HfPt<sub>9</sub>Sn<sub>2</sub> in P4/mmm, no. 123, neutral vacant Pt site (site 3 of 4), pure-element reservoirs, 24-atom supercell by rVV10 (remark: doubtful: it includes the strain energy of another functional's geometry) => defect formation energy 0.5 eV
HfTi2N in Cmmm, (100) surface, 11.4 Å film by r2SCAN+SOC => surface energy per unit area 2.1 J m-2
Sr<sub>2</sub>PdNiAs<sub>4</sub> in Amm2, no. 38, (110) face, 7.8-Å-thick slab by r2SCAN => surface energy per unit area 0.8 J m-2
CaLaCo<sub>4</sub>P<sub>4</sub> in P4/mmm, no. 123, (101) face, 3.5-Å-thick slab by vdW-DF-C09 => magnetization M 0.2 Bohr magnetons per atom